Simulation summary

- electron-impact production of F⁺ from gaseous NiF with neutral Ni and 2 free electrons in the final state: CCSD(T)//ωB97X-D3(BJ) (remark: not checked against measurements) minimum energy thermochemically required for the reaction at 0 K 21.80 eV
- the gas-phase dissociative electron attachment e⁻ + TaCl4(OtBu) → TaCl3(OtBu)⁻ + Cl: ωB97M-V//ωB97X-D3(BJ) (remark: not checked against measurements; far from the other functionals; spin-contaminated) minimum energy thermochemically required for the reaction at 0 K 2.29 eV
- reaction ZrHF<sub>2</sub>(g) + e⁻ → ZrHF⁺(g) + F⁻(g) + e⁻: r²SCAN-D4//ωB97X-D3(BJ) (remark: not checked against measurements) minimum energy thermochemically required for the reaction at 0 K 10.74 eV
- electron-induced dipolar dissociation of gaseous ZrCl<sub>2</sub>(OH) into ZrCl<sub>2</sub>⁺ and OH⁻: B2GP-PLYP-D3(BJ)//ωB97X-D3(BJ) (remark: not checked against measurements) minimum energy thermochemically required for the reaction at 0 K 11.22 eV
- gas-phase dissociative electron attachment e⁻ + TeH(SiMe3) → TeH + SiMe3⁻: PBE0-D3(BJ)//ωB97X-D3(BJ) (remark: not checked against measurements) minimum energy thermochemically required for the reaction at 0 K 2.18 eV
- gas-phase ion-pair formation e⁻ + AlMe2(NEt2) → AlMe(NEt2)⁺ + CH3⁻ + e⁻: PBE0-D3(BJ)//ωB97X-D3(BJ) (remark: not checked against measurements) minimum energy thermochemically required for the reaction at 0 K 9.24 eV
- gas-phase dissociative electron attachment e⁻ + RuCpH(CO) → RuH(CO) + Cp⁻: ωB97M-V//ωB97X-D3(BJ) (remark: not checked against measurements) minimum energy thermochemically required for the reaction at 0 K 1.97 eV
- the gas-phase dissociative electron attachment e⁻ + WO2F2 → WOF2 + O⁻: B2GP-PLYP-D3(BJ)//ωB97X-D3(BJ) (remark: not checked against measurements) minimum energy thermochemically required for the reaction at 0 K 5.85 eV
- reaction SiHBrI(g) + e⁻ → SiBrI⁺(g) + H⁻(g) + e⁻: PBE0-D3(BJ)//ωB97X-D3(BJ) (remark: not checked against measurements) minimum energy thermochemically required for the reaction at 0 K 10.35 eV
- gas-phase dissociative electron attachment e⁻ + AsH2(tBu) → AsH2⁻ + tBu: PBE0-D3(BJ)//ωB97X-D3(BJ) (remark: not checked against measurements) minimum energy thermochemically required for the reaction at 0 K 1.11 eV
- the gas-phase dissociative ionization e⁻ + Hf(NH2)(NMe2)2 → Hf(NH2)(NMe2) + NMe2⁺ + 2 e⁻: ωB97M-V//ωB97X-D3(BJ) (remark: not checked against measurements; a ground state's spin is unsure; the ion is taken intact, though it has a lower isomer) minimum energy thermochemically required for the reaction at 0 K 12.51 eV
- gas-phase dissociative electron attachment e⁻ + Si(NH2)(NMe2)3 → Si(NH2)(NMe2)2 + NMe2⁻: PBE0-D3(BJ)//ωB97X-D3(BJ) (remark: not checked against measurements) minimum energy thermochemically required for the reaction at 0 K 3.60 eV
- gas-phase EI fragmentation HfH<sub>2</sub>Cl<sub>2</sub> + e⁻ → [HfHCl<sub>2</sub>]⁺ + H + 2e⁻: r²SCAN-D4//ωB97X-D3(BJ) (remark: not checked against measurements) minimum energy thermochemically required for the reaction at 0 K 10.79 eV
- gas-phase dissociative ionization e⁻ + n-C5H12 → CH3CH2CH2CH2CH2⁺ (rearranged) + H + 2 e⁻, parent molecule: pentane: PBE0-D3(BJ)//ωB97X-D3(BJ) minimum energy thermochemically required for the reaction at 0 K 11.04 eV
- gas-phase EI fragmentation AlF(OH) + e⁻ → [Al(OH)]⁺ + F + 2e⁻: PBE0-D3(BJ)//ωB97X-D3(BJ) (remark: not checked against measurements) minimum energy thermochemically required for the reaction at 0 K 13.49 eV
- gas-phase dissociative electron attachment e⁻ + PGMEA → CH3OCH2CH(CH3)OCO⁻ + CH3, parent molecule: 1-methoxy-2-propyl acetate: B2GP-PLYP-D3(BJ)//ωB97X-D3(BJ) (remark: not checked against measurements) minimum energy thermochemically required for the reaction at 0 K 2.53 eV